Calculated properties

formula  space group  theory  result
intermetallic Ti$_{2}$TaRh$_{3}$  P4/mmm, #123  r²SCAN  average volume of titanium atoms by Bader partitioning 9.3 Å3; average volume of tantalum atoms by Bader partitioning 14.5 Å3; average volume of rhodium atoms by Bader partitioning 18.9 Å3
Tl2HgMnBr6  P-1  r2SCAN+U+rVV10  effective mass of holes in the [110] direction 0.41 m_e; hole effective mass along a direction 2° from [101] 0.63 m_e
BaOSrTe  P4/nmm, #129  r2SCAN+rVV10  average volume of barium atoms by Bader partitioning 28.7 Å3; average volume of strontium atoms by Bader partitioning 18.4 Å3; average volume of oxygen atoms by Bader partitioning 17.0 Å3; average volume of tellurium atoms by Bader partitioning 52.7 Å3
NiV2O6  P-31m  r2SCAN+U shifted to the HSE06 gap  theoretical absorption edge offset above E$_{g}$ 0.04 eV; energy at which direct absorption first reaches 10 per micrometre 2.72 eV; α at 589 nm (direct transitions only) 0.00 per μm; photovoltaic efficiency limit of a 0.5 μm film from direct optical transitions 9.8 %
cesium sodium lead fluoride (Cs$_{3}$NaPb$_{2}$F$_{9}$)  P-3m1, #164  r²SCAN  CIELAB lightness L* 25; color coordinate a* 11; CIE 1976 b* coordinate -8; CIE 1976 a,b chroma 14
C$_{10}$H$_{7}$Br$_{3}$N$_{2}$O  P-1, #2  r2SCAN+rVV10  formation energy per atom -0.01 eV atom⁻¹
intermetallic Nb$_{2}$CuZn  P4/mmm, #123  r²SCAN  ε″ (interband, 3 eV) 21; ε″ (interband, 5 eV) 6.6
scandium iridium germanide (Sc$_{6}$IrGe$_{2}$)  P-62m, #189  r²SCAN  net spin moment 0.18 μB per atom